Simulation summary

* GaN (P63mc) with Cd on 2.08% of the Ga sites (9.2×10²⁰ cm⁻³), periodic array of neutral dopants, at the undoped r2SCAN lattice, no spin-orbit coupling: LAK on r²SCAN geometries (remark: not checked against measurements) fraction of spectral weight remaining in the unfolded band at the Fermi surface (FS) 63 %, proportion of the band's wavefunction weight on Cd sites at E = EF 6.4 %, replaced-atom character of the undoped band at the Fermi surface 0.5 %
* (0001) face of α-quartz SiO₂ with 9.7 geminal silanols per nm², after 3.5 OH per nm² were substituted by Cl, simulation cell with a 1.44 nm² cross-section parallel to the surface: r²SCAN+rVV10 (remark: from a provisional projection) ICOHP(Cl-Si), mean for added Cl bonded to 1 Si -8.14 eV, ICOBI_avg (Cl–Si) for added Cl with 1 Cl–Si bonds 0.89
* hydrogen-passivated Si(100)-2×1 surface with a single H on every dimer atom, surface Si atom (bonded to 3 Si, and to O of the adsorbate; level with the adsorbate-free surface's top heavy atom) beside reacted HCOOH (turned into CH3O2 (with H from the slab, on Si)), 0.85 nm⁻² coverage: PBEsol ΔSCF on r²SCAN+rVV10 geometries (remark: other products may be lower) EB(Si 2p3/2) (adsorbate-free surface E_vac = 0, calibrated to one experimental line) 104.78 eV, Si 2p3/2 chemical shift referenced to the substrate's own Si 2p3/2 line 0.79 eV
* In-Zn-O in the amorphous phase (In:Zn at. ratio 2:1), O atom (bonded to 3 In and 1 Zn; 2.99 Å from the defect) at interstitial H (charge +1; as a hydroxyl; nearest metals Zn at 2.3 Å, In at 2.6 Å, In at 2.7 Å, In at 2.8 Å and In at 2.8 Å): DFT-r2SCAN (remark: such values missed their lab check; a learned potential made the glass) C_Q (e²qQ/h) of ¹⁷O 1.62 MHz, EFG asymmetry parameter η 0.78
* gas-phase dissociative attachment (e + Mo(OH)₄ → OH + Mo(OH)₃⁻): ωB97M-V//ωB97X-D3(BJ) (remark: not checked against measurements) reaction threshold energy from thermochemistry at 0 K 2.85 eV
* fcc Ir Σ9 (221)[1-10] symmetrical tilt grain boundary containing N, interstitial solute, 4.51×10¹⁴ atoms/cm²: PBEsol+SOC + Landauer transport (remark: the same calculation in r2SCAN missed its lab check on pure metals' clean boundaries; may not be converged) added area-specific resistance vs. the undoped boundary 0.093 fΩ m², area-specific resistance 0.765 fΩ m², mean electron reflectance 58.9 %, G/A (Landauer) 0.7700 ×10¹⁵ S/m²
* an isolated pair of neutral As and Nb atoms, lowest electronic state found, the interaction energy over the bare nuclei's repulsion: scalar-relativistic r²SCAN (remark: not checked against measurements) screening function χ at an internuclear separation of 0.7 Å 0.0228, screening function χ at an internuclear separation of 0.8 Å 0.0159, screening function χ at an internuclear separation of 0.9 Å 0.0114, screening function χ at an internuclear separation of 1 Å 0.00819, screening function χ at an internuclear separation of 1.1 Å 0.00587, screening function χ at an internuclear separation of 1.2 Å 0.00417
* an O vacancy holding one H in amorphous In-Ga-Zn oxide (In:Ga:Zn = 1:1:4), mean over 3 sites with 4 Zn around the site: DFT-HSE06 (remark: a learned potential made the glass; not checked against measurements; in r2SCAN it would probably ionise first at some sites) lowest activation energy for one-step transfer of H from metal to oxygen forming OH, charge +1 1.52 eV, Ea,min of a single metal-to-metal H hop, q = +1 1.82 eV